Calculated properties

crystal & case & method & remark & result \\
\hline
bare NiAl(110) & ordered monolayer of the thiol C11H24OS (R-SH → RS* + ½ H2, R = 11-hydroxyundecyl), 3.46 molecules per nm², 2 per cell & r2SCAN+rVV10 on rev-vdW-DF2 geometries & this kind of calculation missed its lab check; such changes were mostly too negative & work function change upon coating -1.62 eV \\
a single Co adatom on Mo(110) under 3% of biaxial compression & - & transition-state theory on PBEsol with r2SCAN+rVV10's prefactor & not checked against measurements; functionals disagree on its spin & single-path hopping rate in the most favorable direction at 25 °C 950 s⁻¹; single-path hopping rate in the most favorable direction at 100 °C 75000 s⁻¹; single-path hopping rate in the most favorable direction at 250 °C 1.1e+07 s⁻¹; single-path hopping rate in the most favorable direction at 400 °C 1.7e+08 s⁻¹ \\
bare tetragonal SrTiO3(001), SrO-ended & ordered monolayer of the carboxylic acid C9H18O2 (R-COOH → RCOO* + H*, R = octyl, H* on a surface anion), 4.95 molecules/nm², 3 per cell & r2SCAN+rVV10 on rev-vdW-DF2 geometries & this kind of calculation missed its lab check; such changes were mostly too negative & Φ_coated − Φ_uncoated (step in E_vac at zero band bending) 2.16 eV \\
amorphous In-Ga-Zn-O (In:Ga:Zn = 2:1:3) & O atom (bonded to 1 In, 1 Ga and 2 Zn; 3.94 Å from the defect) at an O vacancy holding two H (charge +2; as one H on metal and a hydroxyl; the missing O was bonded to 2 In and 2 Zn; nearest metals In at 2.1 Å, In at 2.2 Å, Zn at 2.6 Å, Zn at 3.1 Å and Zn at 3.2 Å) & r²SCAN & such values missed their lab check; a learned potential made the glass & ¹⁷O QCC (C_Q) 3.22 MHz; asymmetry parameter of the nuclear quadrupole interaction 0.22 \\
amorphous InGaZnO4 with 6.9 × 10¹⁴ OH groups/cm² & reaction O-H* + In(NMe2)3 → O-In(NMe2)2* + HNMe2 (first ligand exchange), lateral cell size 1.16 nm² & r2SCAN+rVV10 & this method missed its lab check on barriers; a barrierless path may exist; a higher saddle may lie on the way; a lower path may exist; one patch of a glass that a learned potential made; the path ends above the lowest product, and the step's own rise may be far lower & overall barrier Eb (biggest climb from any state to a downstream state, up to and including desorption) 1.40 eV \\
m-HfO2 & In(Hf)-Cu(i), q = 0 & r²SCAN & such values missed their lab check, which had only other elements & initial-state chemical shift of the hafnium 4f binding energy for one atom 3.0 Å from the centre of the defect, referenced to the perfect lattice -0.01 eV; initial-state chemical shift of the hafnium 4f binding energy for one atom 3.2 Å from the centre of the defect, referenced to the perfect lattice -0.06 eV; initial-state chemical shift of the hafnium 4f binding energy for one atom 3.4 Å from the centre of the defect, referenced to the perfect lattice 0.04 eV; initial-state chemical shift of the hafnium 4f binding energy for one atom 3.7 Å from the centre of the defect, referenced to the perfect lattice 0.10 eV \\
gaseous Ta(NtBu)(NEtMe)3 & name: (tert-butylimido)tris(ethylmethylamido)tantalum (TBTEMT) & binary-encounter-Bethe (BEB) theory on G0W0 levels//ωB97X-D3(BJ) & not checked against measurements & ionization rate constant Kiz for Maxwellian electrons at Te = 2 eV 2.2e-15 m³/s; ionization rate constant Kiz for Maxwellian electrons at Te = 3 eV 1.4e-14 m³/s; ionization rate constant Kiz for Maxwellian electrons at Te = 5 eV 8.3e-14 m³/s; ionization rate constant Kiz for Maxwellian electrons at Te = 10 eV 4e-13 m³/s \\
vapor-phase conversion of Ir(CH2CHCH2)(CO)2 into IrH(CH2CHCH2)I(CO)2 via HI oxidative addition & - & ωB97X-D3(BJ) & - & Hirshfeld partial charge on the Ir atom of the first reactant 0.00 e; r(I-H) for the reacting bond of reactant 2 1.61 angstrom; I–H Mayer bond order in the second reactant (reacting bond) 0.99; charge on the iodine centre in the second reactant by Hirshfeld partitioning -0.06 e \\